| Compound | Space group | Case | Theory | Remark | Result |
|---|---|---|---|---|---|
| titanium trialuminide (TiAl<sub>3</sub>) | I4/mmm | interstitial Ar diffusion, resting configuration: Ar substituting for Al, displaced Al atom pushed off its site, maximum-diffusivity direction within the (001) plane, P_Ar = 1 bar, dilute solution assumed, no compound formed | r²SCAN+rVV10 + harmonic transition-state theory on rescaled r²SCAN geometries and vibrations | not checked against measurements; the lowest interstitial has a host atom off its site, which may take a high barrier to reach; in the undisturbed crystal it would dissolve less, bind to vacancies much more strongly and perhaps move faster; one saddle of the network is mostly a move of host atoms, with an assumed prefactor; reaching this path from the most stable site may cost more | base-10 logarithm of the permeability in atoms per meter per second at 100 °C -115.3; base-10 logarithm of the permeability in atoms per meter per second at 400 °C -56.9; base-10 logarithm of the permeability in atoms per meter per second at 800 °C -29.8 |
| monoclinic zirconium dioxide | P2<sub>1</sub>/c | Au-on-Zr substitution (AuZr), total spin moment of 1 μB in the -2 charge state and 0 μB in the -3 charge state, with a metastable structure in the -2 charge state | DFT-r2SCAN | it has rearranged away from the named sites; such energies were too low in their lab check | vertical transition energy for radiative electron capture, initial charge state -2 0.36 eV; vertical optical ionization energy, electron to the conduction band, initial charge state -3 3.38 eV |
| 4H-silicon carbide | P6<sub>3</sub>mc | F in an interstitial position complexed with a Mg-on-Si substitution (F<sub>i</sub>–Mg<sub>Si</sub>), lowest-energy configuration for each charge state | DD-r²SCAN | not checked against measurements | relaxation volume in charge state 0 15.2 Å^3; rate of change of formation energy with (001) in-plane biaxial tensile strain at charge 0 -337 meV/%; strain derivative of the defect formation energy for uniaxial stress along [100] (tensile strain positive), charge state 0, minimum over defect orientations -154 meV/%; rate of change of the formation energy with uniaxial-stress tensile strain along [100], q = 0, highest value over orientations -124 meV/% |
| dissociation of adsorbed CH<sub>2</sub>CHCHC into adsorbed CHCHCHC and H on Si/Ti-terminated C54 TiSi<sub>2</sub>(131) (a < b < c setting) | - | - | rev-vdW-DF2 | this method missed its lab check; the barrier may be far too high, as the path may not begin at the reactant's lowest pose | E<sub>TS</sub> − E<sub>IS</sub>, with the adsorbed reactant as initial state 1.11 eV |
| gaseous WO2(NH2) | - | name: amidodioxotungsten | binary-encounter-Bethe (BEB) theory on G0W0 levels//ωB97X-D3(BJ) | not checked against measurements | Maxwellian electron-impact ionization rate coefficient at T<sub>e</sub> = 2 eV 2.3e-16 m³/s; Maxwellian electron-impact ionization rate coefficient at T<sub>e</sub> = 3 eV 2e-15 m³/s; Maxwellian electron-impact ionization rate coefficient at T<sub>e</sub> = 5 eV 1.3e-14 m³/s; Maxwellian electron-impact ionization rate coefficient at T<sub>e</sub> = 10 eV 7e-14 m³/s |
| clean β-Si<sub>3</sub>N<sub>4</sub>(0001) surface | - | surface N atom (bonded to H and 2 Si; 0.4 Å below the adsorbate-free surface's top heavy atom; one of 3 alike) beside reacted SiMe4 (split into C4H9Si (on Si) and 3 × H (on N)), areal coverage of 0.67 per square nanometer | PBEsol ΔSCF on r²SCAN+rVV10 geometries | its lab check passed, but had no case like this; the surface is metastable, as it has a lower form; other products may be lower | N 1s BE (vs. E<sub>vac</sub> of the adsorbate-free surface, one-point calibration to experiment) 403.30 eV; N 1s chemical shift referenced to the substrate's own N 1s line 0.49 eV |
| amorphous Ga2O3 | - | nearest metal to an H on metal at an O vacancy holding one H (charge +1) | DFT-r2SCAN | such values missed their lab check; a learned potential made the glass; some sites include a lasting rearrangement of the glass | mean abs(C_Q) of ⁷¹Ga for 24 sites with Ga as that atom 20.3 MHz; min abs(C_Q) of ⁷¹Ga for 24 sites with Ga as that atom 6.6 MHz; maximum magnitude of C_Q(⁷¹Ga) over 24 such Ga sites 41.3 MHz; 1σ dispersion of the absolute quadrupole coupling constant C_Q of gallium-71 over 24 sites occupied by gallium 8.0 MHz; average absolute ⁷¹Ga C_Q of the 14 Ga sites with 3 O bonds and 1 H bonds 21.8 MHz; average absolute ⁷¹Ga C_Q of the 10 Ga sites with 4 O bonds and 1 H bonds 18.3 MHz |
| cubic gallium(III) arsenide | - | H in an interstitial position complexed with an O-on-As substitution (H<sub>i</sub>–O<sub>As</sub>), charge +2, Cs symmetry, local vibrational mode: the highest of 5, mainly a stretch of O-H | PBEsol at r²SCAN's lattice | - | vibrational wavenumber in the harmonic approximation using a cell with 64 sites and a single k point 3443 cm-1 |
| rhombohedral perovskite LAO | - | Mo in an interstitial position (Mo<sub>i</sub>) | DFT-HSE06 | the guest may have taken a host atom's site | nearest-neighbor Mo-O distance (charge state +6) 1.79 Å; nearest-neighbor Mo-O distance (charge state +5) 1.88 Å; nearest-neighbor Mo-O distance (charge state +4) 1.93 Å |
| Mo<sub>3</sub>Al | Pm-3n | Cr<sub>3</sub>Si-type crystal, [100] tensile test, cell otherwise free to relax | DFT-r2SCAN | past the first instability in r2SCAN | ε<sub>trans</sub> along [010] at ε<sub>axial</sub> = +35% -4.9 % |
| Si replacing Hf near the interface of an amorphous HfO<sub>2</sub> layer on amorphous InGaZnO<sub>4</sub> | - | at a depth of 2.6 Å in amorphous HfO<sub>2</sub> from interface 1 | DFT-r2SCAN | one site in one model; a metastable level in HSE06; the same calculation in HSE06 missed its lab check | ε(+1/0) − E<sub>VBM</sub>, a-InGaZnO<sub>4</sub> 0.41 eV |
| ruthenium metal (Ru) | P6<sub>3</sub>/mmc | randomly distributed substitutional Ti on Ru sites, N<sub>defects</sub>/N<sub>sites</sub> = 6.2/100, static ions, directional average | PBEsol + Kubo-Greenwood | - | residual resistivity ρ<sub>0</sub> 24.0 μΩ-cm; residual electrical resistivity normalized by defect concentration 3.8 μΩ cm per % of sites |
| dissociation of adsorbed Si<sub>2</sub>Cl<sub>6</sub> into adsorbed SiCl<sub>2</sub>SiCl<sub>3</sub> and adsorbed Cl on the Si-terminated (111) surface of NiSi<sub>2</sub> precovered with 7.8 Cl per nm² | - | periodic surface cell of 1.15 square nanometres | rev-vdW-DF2 | this method missed its lab check on clean surfaces' barriers; the surface itself rearranges; the layer rearranges into a higher form than its reference, and a lower one may exist; the saddle is mainly another motion than the bond's breaking | E<sub>TS</sub> − E<sub>IS</sub>, with the adsorbed reactant as initial state 3.06 eV; transition-state energy relative to the gas-phase reactant 2.72 eV; change in transition-state energy from the clean surface, with both energies relative to the gas 2.58 eV |
| pentatitanium trisilicide (Ti<sub>5</sub>Si<sub>3</sub>) | P6<sub>3</sub>/mcm | interstitial Cl diffusion | DFT-r2SCAN | not checked against measurements | activation barrier for 3D migration neglecting zero-point vibrational energy 6.64 eV; zero-point-corrected energy barrier to three-dimensional migration 6.63 eV |
| diamond cubic silicon | Fd-3m | substitutional Zn dopant complexed with a substitutional S dopant (ZnSi–SSi), lowest-energy configuration for each charge state | DFT-HSE06 | - | change in defect formation energy at -1.5% volumetric strain under hydrostatic deformation, charge state +1, Fermi level at the VBM 17 meV; change in defect formation energy at +1.5% volumetric strain under hydrostatic deformation, charge state +1, Fermi level at the VBM -22 meV; change in defect formation energy at -2% biaxial strain in the (001) plane, most favorable orientation, charge state +1, Fermi level at the VBM 9 meV; change in defect formation energy at -1% strain under uniaxial stress along [110] for charge state +1, most favorable orientation, Fermi level at the VBM 18 meV; change in defect formation energy at +1% strain under uniaxial stress along [110] for charge state +1, most favorable orientation, Fermi level at the VBM 2 meV |
| hydrogen interstitial defect in a-In-Ga-O, In/Ga = 1/2 | - | structure 1, 180 atoms per cell | HSE06 (relaxed in HSE06) + transition-state theory with r²SCAN prefactors | a learned potential made the glass; the activation energy is too high, to judge by measurements | log10(D [cm²/s]) (q = +1, T = 100 °C) -19.1; log10(D [cm²/s]) (q = +1, T = 200 °C) -15.4; log10(D [cm²/s]) (q = +1, T = 300 °C) -13.1; log10(D [cm²/s]) (q = +1, T = 400 °C) -11.4 |
| clean AlN(10-10) | - | ordered monolayer of the thiol C6H5F9S (R-SH → RS* + H*, R = 1H,1H,2H,2H-perfluorohexyl, H* on a surface anion), grafting density 2.59 molecules/nm², 2 per simulation cell | rev-vdW-DF2 | this kind of calculation missed its lab check; such tilts were far too large | mean polar angle of the tail axes w.r.t. the surface normal 56.5 deg |
| bare Co(0001) | - | surface Co atom (bonded to 9 Co, and to O of the adsorbate; 0.1 Å above the adsorbate-free surface's top heavy atom) beside the adsorbed product of the step OMe* → H2C=O* + H* (earlier: OMe is adsorbed alone), coverage 1.19 per nm² | r²SCAN ΔSCF on r²SCAN+rVV10 geometries | its calibration, in a metal, may not carry over; the product may have lower forms; about the mean of a spin-split line | Co 2p3/2 binding energy (referenced to the Fermi level, calibrated to one measured line) 778.40 eV |
| Si<sub>4</sub>O<sub>5</sub>N<sub>2</sub> with an amorphous structure | - | one NH3 molecule, at one cell's bottleneck, in a ring of 7 Si, 3 N and 4 O atoms, centred 1.95 Å from the nearest atom of the undisturbed glass, closest contact H to O 2.32 Å | transition-state theory on r²SCAN+rVV10 | not checked against measurements; a learned potential made the glass; uncertain by an order of magnitude or more; a real film may be far more permeable | log10(P in mol/m/s/Pa) for the given cell, dilute-gas regime, 200 °C -22.3; log10(P in mol/m/s/Pa) for the given cell, dilute-gas regime, 400 °C -20.1; log10(P in mol/m/s/Pa) for the given cell, dilute-gas regime, 900 °C -17.7 |
| Re monomer on Ag(111) | - | - | transition-state theory on RPBE with r²SCAN+rVV10's prefactor | the same calculation in r2SCAN+rVV10 missed its lab check on barriers; only a scale, as the barrier is under 3 kT | per-path rate constant for hopping in the lowest-barrier direction at 25 °C 1.7e+11 s⁻¹; per-path rate constant for hopping in the lowest-barrier direction at 100 °C 2.5e+11 s⁻¹; per-path rate constant for hopping in the lowest-barrier direction at 250 °C 3.8e+11 s⁻¹; per-path rate constant for hopping in the lowest-barrier direction at 400 °C 4.8e+11 s⁻¹ |
| C-type yttria | - | N-on-O substitution complexed with a Hf-on-Y substitution (NO–HfY), lowest-energy configuration for each charge state | DD-r²SCAN | the supercell may bias an open shell's anisotropy; not checked against measurements | P<sub>min</sub> (q = +1, E<sub>F</sub> at VBM), lowest principal value of the elastic dipole tensor P<sub>ij</sub> (P > 0 for expansion) -7.5 eV; intermediate principal value of the elastic dipole tensor (positive = expansive) for charge state +1, Fermi level at the VBM -4.3 eV; largest principal value of the elastic dipole tensor in charge state +1 with the Fermi level at the VBM (positive for lattice expansion) -3.0 eV |
| splitting of CCHCHCCHC* into CCHCHC* + CHC* on the mixed aluminum/ruthenium-terminated RuAl(110) surface | - | - | r²SCAN+rVV10//rev-vdW-DF2 | not checked against measurements; the slab's lower magnetic state isn't used | reaction energy with each species adsorbed separately -0.10 eV |
| aqueous oxidation of the Si-Si bond of Si(OH)3-SiH2BH3⁻ (a cluster model of boron-doped silicon) by peracetic acid | - | explicit solvation by 3 extra waters, 1 molar etchant, oxidation in more than one elementary step | ωB97M-V/SMD//B3LYP-D4 | this method missed its lab check | gas-phase electronic energy component of the Gibbs free energy of activation at 25 °C -32.1 kJ/mol; ΔΔG‡_solv (continuum model, 25 °C) 43.5 kJ/mol; ZPE contribution to ΔG‡ at 25 °C 14.4 kJ/mol; ΔH‡_thermal (25 °C, excl. ZPE) -7.5 kJ/mol; entropic contribution (−TΔS‡) to the Gibbs free energy of activation at 25 °C 71.2 kJ/mol |
| Lu<sub>7</sub>Pd<sub>2</sub>Te<sub>2</sub> | Imm2 | r²SCAN meta-GGA geometry, axes labelled b, c, a from longest to shortest | LAK + Boltzmann transport with a constant mean free path | the same calculation in r2SCAN missed its lab check; so anisotropic that a polycrystal's value can lie far from the mean | weak-field ordinary Hall coefficient at 295 K with the magnetic field along the a axis 11.6 ×10⁻¹⁰ m³/C; initial slope dρ_H/dB of the ordinary Hall resistivity for B ∥ b at 295 K (negative if electron-like) -6.82 ×10⁻¹⁰ m³/C; R<sub>H</sub> (ordinary, B → 0, B ∥ c, T = 295 K, negative if electron-like) -4.96 ×10⁻¹⁰ m³/C; ordinary R<sub>H</sub> at 295 K (low-field limit, directional average, negative if electron-like) -0.060 ×10⁻¹⁰ m³/C |